Calculated properties

Calculations on orthorhombic SmInS$_{3}$ in Pmc2$_{1}$, #26 with r2SCAN+rVV10 (remark: without LO-TO splitting) yield a top optical phonon of 355 cm-1.
With r2SCAN, we obtain for orthorhombic RaCaF$_{4}$ in Cmc2$_{1}$, #36 an electronic permittivity of 2.24.
Calculations on monoclinic ordered Mg$_{0.25}$Zn$_{0.75}$O in Cm, #8 with r2SCAN+rVV10 yield an energy of formation of -1.97 eV/atom.
With r2SCAN, we obtain for orthorhombic cesium hypophosphite in Pnma, #62 a highest zone-centre line's slope with pressure of 26.77 cm⁻¹ per GPa, a highest zone-centre line's Grüneisen parameter of 0.12, a highest Raman-active line's slope with pressure of 26.77 cm⁻¹ per GPa, a least Grüneisen parameter of a zone-centre line above 50 cm⁻¹ of -0.24 and a bulk modulus under hydrostatic pressure of 11 GPa.
Calculations on monoclinic ZnTiNb$_{2}$O$_{8}$ in P2, #3 with r2SCAN yield a bulk modulus of 175 GPa.
With r2SCAN+rVV10, we obtain for orthorhombic KGe$_{3}$As$_{3}$ in Pnma, #62 a volume of 25.3 Å³/atom.
Calculations on BaFeF4 in Cmc21 with HSE06, on the structure from r2SCAN+rVV10, of the electrons alone, at long wavelengths yield a birefringence of 0.037 and a refractive index of 1.549.
Calculations on YPtBi in F-43m with r2SCAN, with independent particles yield a film's extinction coefficient k at 365 nm of 1.76 and a film's refractive index n at 365 nm of 2.49.